First-principles data

keutschite (AgCu2AsS4), holes in the valence band | HSE06+SOC | peak τ-scaled power factor σS²/τ at 300 K: 15 ×10¹⁰ W/(m K² s) | peak τ-scaled power factor σS²/τ at 600 K: 44 ×10¹⁰ W/(m K² s) | peak τ-scaled power factor σS²/τ at 900 K: 68 ×10¹⁰ W/(m K² s)